Simulation summary

[rev-vdW-DF2] (101) surface of α-cristobalite SiO₂ with 4.9 Q³ silanols/nm², band of the symmetric C-H stretch of CH3 bonded to O (3 modes per cell) at the reacting site after the step O-H* + Hf(OMe)4 → O-Hf(OMe)3* + MeOH, 1.6 nm² cell (remark: not checked against measurements; the product may have lower forms): infrared band strength per cell for out-of-plane polarisation = 88 km/mol
[DFT-PBEsol] silicon (100)-(2×1) surface with one OH group and one hydrogen atom per dimer and the groups lined up on one side of the row, band of the Si-O stretch of O bonded to Hf and Si (mixed with the Hf-O stretch of O bonded to Hf and Si; one mode per cell) at the reacting site after the step O-H* + HfCl4 → O-HfCl3* + HCl, 1.2 nm² cell (remark: not checked against measurements; the product may have lower forms): infrared band strength per cell for out-of-plane polarisation = 200 km/mol